First-principles data

crystal	space group	system	method	remark	result
gas-phase reaction Hf(CH3)2Cp2 + cyclo[NHSiH2NHSiH2] → Hf(NHSiH2NHSiH2(cyclo[CHCHCHCHCH]))(CH3)2Cp	-	second reactant: a molecular model of a silazane ring of two Si; surface modeled: silicon nitride	PBE0-D3(BJ)//ωB97X-D3(BJ)	not checked against measurements; the new group bends back onto the metal, which a surface may not allow; a structure keeps a stray imaginary mode	reaction enthalpy at 298 K 3.3 kJ/mol
freestanding (100)-oriented antipolar Pbca ZrO2 thin film with a thickness of 6 cation layers	-	orientation given for a 10.1 × 5.3 × 5.1 Å bulk cell, 2×1 slab cell, adsorbate-free	HSE06 on r2SCAN+rVV10 geometries	this method missed its lab check; the k-mesh can miss a band edge	ionisation energy (from the bulk band edge, mean of both faces) 8.99 eV
gaseous GeMe(OMe)	-	name: methoxo(methyl)germanium	ωB97X-D3(BJ)	-	Ge-C distance (center to ligand) 1.980 Å; Ge-O distance 1.789 Å; C-Ge-O angle 94 degrees
clean ruthenium (0001) surface	-	reaction CCTBA → C12H9Co2O6* + H* (by C-H scission; CCTBA = dicobalt hexacarbonyl tert-butylacetylene), surface cell area 1.01 nm², p = 10 Pa	transition-state theory on r2SCAN+rVV10	this method missed its lab check on sticking probabilities; the adsorbed molecule has a nearly broken bond	Arrhenius activation energy of the reaction from the adsorbed state (250 °C) 0.17 eV; log10 of the prefactor of the reaction from the adsorbed state in s⁻¹ (250 °C) 13.6; log10 of the rate constant of the reaction from the adsorbed state in s⁻¹ (250 °C) 12.0
gaseous ReO	-	name: rhenium monoxide	binary-encounter-Bethe (BEB) theory on Hartree-Fock orbitals with an ωB97M-V threshold	not checked against measurements; Hartree-Fock's electronic state may differ from DFT's; a ground state's spin is unsure; lacks the spin-orbit correction	peak total electron-impact ionization cross section 6.34 Å²; electron energy at the peak of the ionization cross section 73 eV
pair of neutral Te and Cs atoms in vacuum	-	lowest state found, a positive value means Cs is the positive end of the dipole	scalar-relativistic r2SCAN	-	dipole moment (0.35 Å apart) 0.49 D; dipole moment (0.4 Å apart) 0.75 D; dipole moment (0.45 Å apart) 0.36 D; dipole moment (0.5 Å apart) -0.33 D; dipole moment (0.6 Å apart) 0.90 D; dipole moment (0.7 Å apart) -0.03 D
beta-Si3N4	P63/m	Sb on Si's site, net spin 1 μB at charge 0 and 0 μB at charge -1, in a metastable form at charge 0	DD-r2SCAN	it has rearranged away from the named sites; one charge is never the lowest (negative U)	transition level above valence band (0/-1) 2.35 eV; transition level below conduction band (0/-1) 4.60 eV
monoclinic hafnium oxide	P21/c	Co_i, total spin moment of 2 μB in the +1 charge state and 1 μB in the 0 charge state, with a metastable structure in the +1 charge state	DD-r2SCAN	the host also self-traps holes; such values missed their lab check	emission width at 0 K (hole capture at charge 0) 0.49 eV
clean molybdenum (110) surface	-	reaction Ru(tmm)(CO)3 → C7H5O3Ru* + H* (by C-H scission; Ru(tmm)(CO)3 = tricarbonyl(trimethylenemethane)ruthenium) at a full inhibitor layer of pyridine (bound by pyridine → C5H4N* + ½ H2; 4.6 per nm²), less one molecule per cell,, surface cell area 1.54 nm², p = 10 Pa	transition-state theory on rev-vdW-DF2//r2SCAN+rVV10	not checked against measurements; the inhibitors move aside, over an unknown barrier; with estimated vibrations	Arrhenius activation energy of the reaction from the adsorbed state (250 °C) 0.86 eV; log10 of the rate constant of the reaction from the adsorbed state in s⁻¹ (250 °C) 2.3; log10 of the reverse rate constant in s⁻¹ (250 °C) 2.2; log10 of the reaction probability per collision (250 °C) -12.0
bulk crystalline PbF2	Fm-3m	etch reaction PbF2(s) + CH4(g) → PbF(CH3)(g) + HF(g)	rev-vdW-DF2//r2SCAN+rVV10	only r2SCAN+rVV10 has a lab check's verdict	overall reaction energy per atom removed 3.86 eV
amorphous In-Ga oxide (In:Ga = 1:1)	-	O atom (bonded to 1 In and 2 Ga; 3.59 Å from the defect) at an O vacancy (charge +2; the missing O was bonded to 1 In and 2 Ga; nearest metals Ga at 1.8 Å, In at 2.3 Å, Ga at 2.7 Å, Ga at 2.8 Å and In at 3.2 Å)	LAK on r2SCAN geometries	such values missed their lab check; a learned potential made the glass; includes a lasting rearrangement of the glass	quadrupole coupling C_Q of ¹⁷O 4.24 MHz
Si (silicon)	-	B_i, charge +1, C3v symmetry, local vibrational mode: the only one	RPBE at r2SCAN's lattice	-	harmonic wavenumber (64-site cell, one k-point) 698 cm-1